According to DFT-PBE, zinc-blende CSn in F-43m has a calculated electronic band gap of 0.62 eV.
According to PET-OMat-S (machine-learned potential), MoSi4W in P2 has a lowest optical phonon frequency at Γ (imaginary shown as negative) of 117.7 1/cm.
At the DFT (r2SCAN) level, PTi in Fm-3m (input structure in space group C2/m) (remark: doubtful: it includes the strain energy of another functional's geometry) shows an enthalpy of formation of -1.22 eV/atom. When PTi (hexagonal, P63/mmc) is measured, the formation enthalpy is -283 kJ/mol (298 K).
According to r2SCAN+rVV10, LaIr3Si2 in P6/mmm has a volume of 16.7 A^3/atom.